| Crystal | System | Method | Remark | Change in the electron barrier on polarization switching (pointing away from the electrode minus toward it) [eV] |
|---|---|---|---|---|
| a shorted capacitor of polar (Pca21) Hf0.5Zr0.5O2 (001) between Mo(110) electrodes | 8 cation planes thick, ordered alloy, bcc Mo strained to fit the film, abrupt single-domain model, polarization counted from cubic fluorite, with Al in place of the metal of the electrode's first plane at its top interface, at the top electrode | RPBE on r2SCAN+rVV10 geometries | the same calculation in r2SCAN+rVV10 missed its lab check; an electrode reconstructed; includes any change in the interface's bonding | 0.65 |